Simulation summary

HSE06@PBE run on trigonal Al3As2Sb (11-20) (P3m1), 4.1 Å film finished: calculated band gap = 2.4 eV
PBEsol run on rhombohedral AlLiS2 (11-20) (R3m), 9.4 Å film finished: calculated band gap = 2.0 eV
RPBE run on InTe, nanosheet finished: calculated band gap = 1.9 eV
r2SCAN run on YN, thin (001)-oriented layer, about 7 Å thick, with In for the outermost Y finished: calculated band gap = 0.0 eV
r2SCAN+rVV10 run on orthorhombic GaIn2N3 (Cmc21) finished: calculated band gap = 0.5 eV
RPBE run on hexagonal Co9Rh2Ir (P-62m) finished: calculated band gap = 0.0 eV
PBE run on orthorhombic Mo3W2Nb (010) (Amm2), 9.0 Å film finished: calculated band gap = 0.0 eV
LDA run on GaAlPSb (P3m1), (11-20) surface, 8.2 Å film finished: calculated band gap = 1.2 eV
PBEsol run on orthorhombic SnSiGe2O8 (Immm) finished: calculated band gap = 2.0 eV
HSE06 run on TiSiN2O (Cc), (010) surface, 5.8 Å film finished: calculated band gap = 3.1 eV
HSE06@PBE run on rhombohedral InSbSeTe2 (R3m), nanosheet, 2 layers finished: calculated band gap = 0.7 eV
HSE06@PBE run on alpha-Ga2O3 (0001) (R-3c), 9.0 Å film finished: calculated band gap = 4.7 eV; vs experiment: bulk Ga2O3 (α, corundum, R-3c): band gap = 5.1 eV